Task: estimate the HSE06 result for Y on Hf's site next to interstitial Cu in monoclinic HfO2 in P21/c (in its lowest form at each charge) (remark: not checked against measurements).
Answer: transition level above valence band (+2/+1) 0.88 eV, pressure coefficient of the transition level's height above the valence band (+2/+1) -4 meV/GPa and pressure coefficient of the transition level's depth below the conduction band (+2/+1) 5 meV/GPa

Q: What does HSE06 give for Hf on Si's site next to Zr on Si's site in alpha-quartz SiO2 in P3221 (charge -1, spin 1/2, about C1 symmetry, nucleus: O with 1 Si at 1.58 Å and 1 Hf at 1.95 Å, 3.7 Å from the atom with the most spin) (remark: a lower, rearranged state exists)?
A: The principal ¹⁷O hyperfine value (smallest in size) is -21.2 MHz, the principal ¹⁷O hyperfine value (middle in size) is -22.2 MHz, the principal ¹⁷O hyperfine value (largest in size) is -29.9 MHz and the core-polarization part of the isotropic ¹⁷O hyperfine coupling is 1.46 MHz.